trigonal NaZnInCl<sub>6</sub> (P-31c, trigonal) by r2SCAN+SOC => valence spin splitting 0.00 meV, valence spin splitting coefficient α 0.00 eV Å, conduction spin splitting 0.00 meV, conduction spin splitting coefficient α 0.00 eV Å